First-principles data

formula; space group; system; functional; result
bcc vanadium; -; (111) plane strained biaxially by -1%; GGA-PBEsol; "density of states within about 0.2 eV of the Fermi energy 1.740 states/eV per atom; mean carrier speed at the Fermi energy 4.043 10⁵ m/s; strain energy per atom 0.372 meV/atom; average in-plane stress (σxx + σyy)/2 (tensile > 0) -1.121 GPa"
FeCo2Sn; P4/mmm; -; GGA-PBEsol; "density of states within about 0.2 eV of the Fermi energy 0.909 states/eV per atom; mean carrier speed at the Fermi energy 2.493 10⁵ m/s; spin polarization around the Fermi energy -56.89 %; VRH shear modulus G 65.04 GPa; Young's modulus (Voigt–Reuss–Hill average) 173.4 GPa; elastic modulus C11 270.2 GPa"
CrNi6Sb; P4/mmm; +1.6% uniaxial strain along [110]; r²SCAN; "density of states within about 0.2 eV of the Fermi energy 0.941 states/eV per atom; spin polarization around the Fermi energy 35.50 %; largest local magnetic moment (spin contribution) 2.624 Bohr magnetons"
Fe3Ge2; R-3m; spins 120° order; HSE; "density of states within about 0.2 eV of the Fermi energy 0.402 states/eV per atom; largest local magnetic moment (spin contribution) 2.559 Bohr magnetons"
ZrNi4Sb; F-43m; -1.2% biaxial strain in the (001) plane; GGA-PBEsol; "density of states within about 0.2 eV of the Fermi energy 0.639 states/eV per atom; spin polarization around the Fermi energy -31.21 %; largest local magnetic moment (spin contribution) 0.250 Bohr magnetons; strain energy per atom 2.173 meV/atom; average in-plane stress (σxx + σyy)/2 (tensile > 0) -2.199 GPa"
Co5IrWTa; Amm2; -; DFT-LDA; density of states within about 0.2 eV of the Fermi energy 0.911 states/eV per atom
FeHf5; C2/m; -; vdW-DF-C09; density of states within about 0.2 eV of the Fermi energy 1.060 states/eV per atom
hexagonal WC; P-6m2; -; r²SCAN; density of states within about 0.2 eV of the Fermi energy 0.131 states/eV per atom
InAuCuPd; Pmmm; -; GGA-PBEsol; "density of states within about 0.2 eV of the Fermi energy 0.362 states/eV per atom; mean carrier speed at the Fermi energy 7.650 10⁵ m/s"
CdAuLaAs2; P3m1; -; LDA (VWN); density of states within about 0.2 eV of the Fermi energy 0.052 states/eV per atom
MgLi3O; Pm-3m; -; GGA-PBEsol; density of states within about 0.2 eV of the Fermi energy 0.460 states/eV per atom
Ti2VSe6; C2/m; -; rev-vdW-DF2; "density of states within about 0.2 eV of the Fermi energy 0.589 states/eV per atom; spin polarization around the Fermi energy 35.82 %; largest local magnetic moment (spin contribution) 0.568 Bohr magnetons"
Pd2GeSi; Pmc21; on the lattice of Ni2GeSi; WC; density of states within about 0.2 eV of the Fermi energy 0.224 states/eV per atom
ScSe3; Cmcm; +1.2% axial strain in the [010] direction; r²SCAN+D3(BJ); "density of states within about 0.2 eV of the Fermi energy 0.157 states/eV per atom; strain energy per atom 0.462 meV/atom; applied uniaxial stress (σ > 0 for tension) 0.770 GPa"
Pb2CSn; Ama2; +0.5% biaxial strain in the (001) plane; GGA-PBEsol; "density of states within about 0.2 eV of the Fermi energy 0.343 states/eV per atom; strain energy per atom 0.268 meV/atom; average in-plane stress (σxx + σyy)/2 (tensile > 0) 0.527 GPa"
Sn6CO2; P-31m; -; GGA-PBEsol; density of states within about 0.2 eV of the Fermi energy 0.398 states/eV per atom